DFT results

A surface Si atom (bonded to 3 Si; 2.7 Å below the adsorbate-free surface's top heavy atom; one of 2 alike) beside intact adsorbed CH2 on H-covered Si(100)-p(2×1) with all dimers doubly occupied (one H per dimer Si) (coverage 0.85 per nm²) was studied in r2SCAN ΔSCF on r2SCAN+rVV10 geometries (remark: at best metastable, as a reacted form is lower; a bond of the surface opens; less sure, as electrons probably drifted into a level that the hole pulls down), where its core-level Si 2p3/2 binding energy (from the vacuum level of the adsorbate-free surface, calibrated to one measured line) equals 103.44 eV, its core-level Si 2p3/2 binding-energy shift (relative to the substrate's own line) equals -0.41 eV and its final-state (screening) part of the Si 2p3/2 shift (relative to the substrate's own line) equals -0.47 eV.
Within HSE06 ΔSCF on r2SCAN+rVV10 geometries, a surface Si atom (bonded to 3 O, and to C of the adsorbate; 1.4 Å below the adsorbate-free surface's top heavy atom) beside reacted AlMe2Cl (split into CH3AlCl (on O) and CH3 (on Si)) on amorphous SiO2 after drying, with 1.4 free OH/nm² and exposed, strained Si centers (coverage 0.69 per nm²) (remark: its lab check passed, but had no case like this; one small patch, and a learned potential made the glass; the surface is metastable, as it has a lower form; other products may be lower) is found to have a core-level Si 2p3/2 binding energy (from the vacuum level of the adsorbate-free surface, calibrated to one measured line) of 108.52 eV and a core-level Si 2p3/2 binding-energy shift (relative to the substrate's own line) of -0.33 eV.